Calculated properties

Within HSE06, PuK2Br4Cl2 (space group C2/m, #12) is found to have a computed energy gap of 2.25 eV.
Within r²SCAN, In2Cu3PdZr2 (space group P-4m2, #115) (remark: metallic, and in good metals electrons carry most of the heat) is found to have a Wiedemann–Franz electronic thermal conductivity at room temperature of 38 W m⁻¹ K⁻¹, a Pugh ratio (K/G) of 2.66, a longitudinal wave velocity of 4.80 km/s, a shear wave velocity of 2.40 km/s, a mean sound velocity v_m of 2.70 km/s, a T_D of 314 K and a glass limit of κ_lat of 0.82 W m⁻¹ K⁻¹.
InMgYLa (space group F-43m, #216) was studied in r²SCAN, where its first-neighbor distance r(La–In) equals 3.35 Å, its first-neighbor distance r(La–Mg) equals 3.35 Å and its first-neighbor distance r(Y–Mg) equals 3.35 Å.
Within r²SCAN, TiHf2MgN4 (space group Imma, #74) is found to have a ΔH_f of -1.77 eV/atom.